First-principles data

When strontium and tungsten co-doped tetragonal-phase HfO₂ (P42/nmc), at 3.12% and 3.12% of cation sites, respectively (stress-free, one quasi-random Hf30SrWO64 cell) is calculated with PBEsol (remark: not checked against measurements; the tetragonal cell is distorted, and is tetragonal only on average), the average ion-clamped dielectric constant ε_∞ is 5.18.

When Hf₀.₅Zr₀.₅O₂ with the monoclinic P21/c structure and dual cation substitution by Mg (6.25%) and Ta (12.5%) (stress-free, one quasi-random Hf13Zr13Ta4Mg2O64 cell) is calculated with LDA (remark: not checked against measurements), the average ion-clamped dielectric constant ε_∞ is 5.17.

When tetragonal (P42/nmc) Hf0.5Zr0.5O2 with Ca on 3.12% of the cation sites and Ta on 6.25% of the cation sites (stress-free, one quasi-random Zr15Hf14Ta2CaO64 cell) is calculated with HSE06 (remark: not checked against measurements; the tetragonal cell is distorted, and is tetragonal only on average), the average ion-clamped dielectric constant ε_∞ is 4.60.

We ran LDA on polar orthorhombic (Pca21) Hf₀.₅Zr₀.₅O₂ with Sc on 12.5% of the cation sites and Mo on 6.25% of the cation sites (stress-free, one quasi-random Hf13Zr13Sc4Mo2O64 cell) (remark: not checked against measurements) and found that its average ion-clamped dielectric constant ε_∞ is 5.60.

When tetragonal (P42/nmc) ZrO2 with Eu on 12.5% of the cation sites and compensating vacancies on 3.12% of the O sites (stress-free, one quasi-random Zr28Eu4O62 cell) is calculated with PBEsol (remark: not checked against measurements; the tetragonal cell is distorted, and is tetragonal only on average; the cell is held, and may deform if free), the average ion-clamped dielectric constant ε_∞ is 5.42.

We ran PBEsol on La,F-codoped monoclinic HfO₂ (P21/c) with La on 12.5% of cation sites and F on 6.25% of anion sites (stress-free, one quasi-random Hf28La4O60F4 cell) (remark: not checked against measurements) and found that its average ion-clamped dielectric constant ε_∞ is 4.77.

We ran HSE06 on Mg-doped m-Hf₀.₂₅Zr₀.₇₅O₂ (P21/c), 6.25 cat% Mg, with 3.12% compensating O vacancies (stress-free, one quasi-random Zr23Hf7Mg2O62 cell) (remark: not checked against measurements) and found that its average ion-clamped dielectric constant ε_∞ is 4.33.

When the tetragonal P42/nmc phase of Hf₀.₅Zr₀.₅O₂ with Gd (6.25% of cation sites) and Ge (3.12% of cation sites), charge-balanced by vacancies on 1.56% of the O sublattice (stress-free, one quasi-random Zr15Hf14Gd2GeO63 cell) is calculated with r2SCAN+rVV10 (remark: not checked against measurements), the average ion-clamped dielectric constant ε_∞ is 4.86.

We ran LDA on ZrO₂ with the monoclinic P21/c structure and dual cation substitution by Y (6.25%) and W (3.12%) (stress-free, one quasi-random Zr29Y2WO64 cell) (remark: not checked against measurements) and found that its average ion-clamped dielectric constant ε_∞ is 5.33.

When P42/nmc tetragonal ZrO₂:(Y,Cl), Y on 6.25% of cation sites, Cl on 3.12% of anion sites (stress-free, one quasi-random Zr30Y2O62Cl2 cell) is calculated with r2SCAN (remark: not checked against measurements; the tetragonal cell is distorted, and is tetragonal only on average), the average ion-clamped dielectric constant ε_∞ is 4.98.

We ran PBEsol on tetragonal (P42/nmc) HfO2 with Sr on 3.12% of the cation sites and Nb on 6.25% of the cation sites (stress-free, one quasi-random Hf29Nb2SrO64 cell) (remark: not checked against measurements; the tetragonal cell is distorted, and is tetragonal only on average) and found that its average ion-clamped dielectric constant ε_∞ is 5.27.

When monoclinic (P21/c) Hf0.5Zr0.5O2 with La on 6.25% of the cation sites and Cl on 3.12% of the anion sites (stress-free, one quasi-random Hf15Zr15La2O62Cl2 cell) is calculated with PBEsol (remark: not checked against measurements), the average ion-clamped dielectric constant ε_∞ is 5.20.

When polar orthorhombic (Pca21) HfO2 with Al on 9.38% of the cation sites and V on 9.38% of the cation sites (stress-free, one quasi-random Hf26Al3V3O64 cell) is calculated with LDA (remark: not checked against measurements), the average ion-clamped dielectric constant ε_∞ is 5.53.

When polar orthorhombic (Pca21) HfO2 with La on 6.25% of the cation sites and H on 3.12% of the anion sites (stress-free, one quasi-random Hf30La2O62H2 cell) is calculated with r2SCAN (remark: not checked against measurements), the average ion-clamped dielectric constant ε_∞ is 4.71.

When HfO₂ with the monoclinic P21/c structure and dual cation substitution by Ca (3.12%) and Mo (3.12%) (stress-free, one quasi-random Hf30CaMoO64 cell) is calculated with r2SCAN+rVV10 (remark: not checked against measurements), the average ion-clamped dielectric constant ε_∞ is 4.71.

We ran PBEsol on tetragonal (P42/nmc) ZrO2 with Sc on 6.25% of the cation sites and W on 3.12% of the cation sites (stress-free, one quasi-random Zr29Sc2WO64 cell) (remark: not checked against measurements; the cell is held, and may deform if free) and found that its average ion-clamped dielectric constant ε_∞ is 5.60.

We ran LDA on polar orthorhombic (Pca21) Hf₀.₅Zr₀.₅O₂ with Zn on 6.25% of the cation sites and W on 6.25% of the cation sites (stress-free, one quasi-random Hf14Zr14Zn2W2O64 cell) (remark: not checked against measurements) and found that its average ion-clamped dielectric constant ε_∞ is 5.51.

When the tetragonal polymorph of Hf₀.₅Zr₀.₅O₂ (P42/nmc) with titanium replacing 12.5% of the host cations (clamped to the polar phase's (111) plane at -2% biaxial strain, in its own lowest orientation, one quasi-random Hf14Zr14Ti4O64 cell) is calculated with r2SCAN+rVV10 (remark: not checked against measurements; the tetragonal cell is distorted, and is tetragonal only on average), the average ion-clamped dielectric constant ε_∞ is 5.05.

We ran LDA on Sc,F-codoped monoclinic Hf₀.₅Zr₀.₅O₂ (P21/c) with Sc on 3.12% of cation sites and F on 1.56% of anion sites (stress-free, one quasi-random Zr16Hf15ScO63F cell) (remark: not checked against measurements) and found that its average ion-clamped dielectric constant ε_∞ is 5.10.

When HfO₂ with the monoclinic P21/c structure and dual cation substitution by Ca (6.25%) and Nb (12.5%) (stress-free, one quasi-random Hf26Nb4Ca2O64 cell) is calculated with HSE06 (remark: not checked against measurements), the average ion-clamped dielectric constant ε_∞ is 4.38.

When calcium and molybdenum co-doped tetragonal-phase ZrO₂ (P42/nmc), at 6.25% and 6.25% of cation sites, respectively (stress-free, one quasi-random Zr28Ca2Mo2O64 cell) is calculated with LDA (remark: not checked against measurements), the average ion-clamped dielectric constant ε_∞ is 5.64.

When polar orthorhombic (Pca21) ZrO2 with Ca on 3.12% of the cation sites and W on 3.12% of the cation sites (stress-free, one quasi-random Zr30CaWO64 cell) is calculated with HSE06 (remark: not checked against measurements), the average ion-clamped dielectric constant ε_∞ is 4.69.

We ran r2SCAN on Hf₀.₅Zr₀.₅O₂ with the monoclinic P21/c structure and dual cation substitution by Ca (6.25%) and Ta (12.5%) (stress-free, one quasi-random Hf13Zr13Ta4Ca2O64 cell) (remark: not checked against measurements) and found that its average ion-clamped dielectric constant ε_∞ is 4.73.

When polar orthorhombic (Pca21) Hf0.5Zr0.5O2 with Sc on 9.38% of the cation sites and V on 9.38% of the cation sites (stress-free, one quasi-random Hf13Zr13Sc3V3O64 cell) is calculated with HSE06 (remark: not checked against measurements), the average ion-clamped dielectric constant ε_∞ is 4.67.

When P42/nmc tetragonal ZrO₂:(Al,Cl), Al on 3.12% of cation sites, Cl on 1.56% of anion sites (stress-free, one quasi-random Zr31AlO63Cl cell) is calculated with r2SCAN (remark: not checked against measurements), the average ion-clamped dielectric constant ε_∞ is 5.02.

We ran PBEsol on Hf₀.₅Zr₀.₅O₂ with the monoclinic P21/c structure and dual cation substitution by Al (12.5%) and Mo (6.25%) (stress-free, one quasi-random Hf13Zr13Al4Mo2O64 cell) (remark: not checked against measurements) and found that its average ion-clamped dielectric constant ε_∞ is 5.20.

When tetragonal (P42/nmc) HfO2 with Mg on 3.12% of the cation sites and Nb on 6.25% of the cation sites (stress-free, one quasi-random Hf29Nb2MgO64 cell) is calculated with r2SCAN+rVV10 (remark: not checked against measurements; the cell is held, and may deform if free), the average ion-clamped dielectric constant ε_∞ is 4.80.

When Hf₀.₅Zr₀.₅O₂:(Ga,F) in the polar Pca2₁ phase, 3.12% cation-site Ga and 1.56% anion-site F (stress-free, one quasi-random Zr16Hf15GaO63F cell) is calculated with PBEsol (remark: not checked against measurements), the average ion-clamped dielectric constant ε_∞ is 5.28.

When P42/nmc tetragonal HfO₂:(Y,F), Y on 3.12% of cation sites, F on 1.56% of anion sites (stress-free, one quasi-random Hf31YO63F cell) is calculated with r2SCAN+rVV10 (remark: not checked against measurements), the average ion-clamped dielectric constant ε_∞ is 4.71.

When scandium and vanadium co-doped tetragonal-phase HfO₂ (P42/nmc), at 3.12% and 3.12% of cation sites, respectively (stress-free, one quasi-random Hf30ScVO64 cell) is calculated with LDA (remark: not checked against measurements; the cell is held, and may deform if free), the average ion-clamped dielectric constant ε_∞ is 5.30.

When Hf₀.₅Zr₀.₅O₂:(Y,F) in the polar Pca2₁ phase, 12.5% cation-site Y and 6.25% anion-site F (stress-free, one quasi-random Hf14Zr14Y4O60F4 cell) is calculated with LDA (remark: not checked against measurements), the average ion-clamped dielectric constant ε_∞ is 5.05.

When Hf₀.₅Zr₀.₅O₂:(Y,F) in the polar Pca2₁ phase, 3.12% cation-site Y and 1.56% anion-site F (stress-free, one quasi-random Zr16Hf15YO63F cell) is calculated with PBEsol (remark: not checked against measurements), the average ion-clamped dielectric constant ε_∞ is 5.27.